First-principles data

Calculations on the Pd (111)/fluorite-structured CdF₂ (111) interface with r2SCAN+rVV10 yield a spacing of 2.29 Å.
With r2SCAN+rVV10 with HSE06 band edges, we obtain for a film of trigonal SnSe₂ (0001) on cubic KMgF₃ (100) a valence offset (film less substrate) of 2.91 eV and a conduction offset (film less substrate) of -5.62 eV.